r2SCAN on HSE06 geometries gives Pt_{Ga} in β-gallium oxide [No. 12] (charge 0, spin 1/2, on the Ga site with 6 O at a mean 2.00 Å, about C1 symmetry, nucleus: Ga with 6 O at 1.94 to 2.06 Å, 3.1 Å from the atom with the most spin) (remark: the sign means little, as η is near 1) a ⁶⁹Ga nuclear quadrupole coupling eQV_zz/h of 6.55 MHz.
HSE06 gives the (Mn_{Ga} + V_{N}) complex in gallium nitride (charge +1, spin 2, about Cs symmetry, nucleus: Ga with 3 N at 1.93 to 1.95 Å, 3.26 Å from the atom with the most spin, mean of 2 alike) a ⁶⁹Ga nuclear quadrupole coupling eQV_zz/h of 41.7 MHz, an EFG asymmetry parameter η of 0.15, a net unpaired spin inside the atomic Voronoi polyhedron of 0.021 electrons, a s-projected spin magnetization within the atom's PAW sphere of 0.003 electrons, a site-projected net spin of p character (PAW sphere) of 0.006 electrons and an integrated d spin density inside the atomic PAW sphere of 0.001 electrons.
PBEsol on HSE06 geometries predicts that the (Al_{Zn} + Li_{Zn}) complex in IGZO [No. 10] (Ga and Zn ordered in rows, charge +1, spin 1/2, about C1 symmetry, nucleus: Ga with 5 O at 1.87 to 2.12 Å, 1.92 Å from the atom with the most spin) (remark: the sign means little, as η is near 1) has a ⁶⁹Ga nuclear quadrupole coupling eQV_zz/h of 6.24 MHz.
PBEsol on HSE06 geometries predicts that the (Ga_{Al} + O_{N}) complex in aluminum nitride (charge 0, spin 1/2, about Cs symmetry, nucleus: Ga with 3 N at 1.96 to 1.97 Å, part of the defect and with the most spin) (remark: this charge is never the stable one) has a ⁶⁹Ga nuclear quadrupole coupling eQV_zz/h of 21.9 MHz and a net unpaired spin inside the atomic Voronoi polyhedron of 0.340 electrons.
PBEsol on HSE06 geometries predicts that the (C_{Al} + Ga_{Al}) complex in α-alumina (charge +2, spin 1/2, about C1 symmetry, nucleus: Ga with 5 O at 1.81 to 2.12 Å, part of the defect, 4.26 Å from the atom with the most spin) has a ⁶⁹Ga nuclear quadrupole coupling eQV_zz/h of 29.9 MHz and a net unpaired spin inside the atomic Voronoi polyhedron of 0.001 electrons.
r2SCAN on HSE06 geometries gives the (B_{C} + Ga_{Si}) complex in 4H-silicon carbide [No. 186] (4H polytype, charge -1, spin 1/2, on the hexagonal site of Si and the quasi-cubic site of C, about Cs symmetry, nucleus: Ga with 3 C at 1.98 Å and 1 B at 2.12 Å, part of the defect, 2.12 Å from the atom with the most spin) a ⁶⁹Ga nuclear quadrupole coupling eQV_zz/h of 35.4 MHz and a net unpaired spin inside the atomic Voronoi polyhedron of 0.142 electrons.
HSE06 gives the (Ga_{Zr} + Ge_{Zr}) complex in monoclinic zirconia [No. 14] (charge 0, spin 1/2, about C1 symmetry, nucleus: Ga with 4 O at 1.89 to 1.94 Å, part of the defect, 2.46 Å from the atom with the most spin) (remark: a lower, rearranged state exists) a ⁶⁹Ga nuclear quadrupole coupling eQV_zz/h of 32.3 MHz, an EFG asymmetry parameter η of 0.39, a net unpaired spin inside the atomic Voronoi polyhedron of -0.010 electrons, a s-projected spin magnetization within the atom's PAW sphere of -0.004 electrons, a site-projected net spin of p character (PAW sphere) of -0.007 electrons and an integrated d spin density inside the atomic PAW sphere of -0.001 electrons.
DD-PBE0 on HSE06 geometries predicts that the (Ga_{Mg} + Ga_{Mg}) complex in magnesium oxide (charge +1, spin 1/2, about C2v symmetry, nucleus: Ga with 6 O at 2.03 to 2.04 Å, part of the defect, 3.07 Å from the atom with the most spin) (remark: this charge is never the stable one) has a ⁶⁹Ga nuclear quadrupole coupling eQV_zz/h of 2.61 MHz and a net unpaired spin inside the atomic Voronoi polyhedron of 0.004 electrons.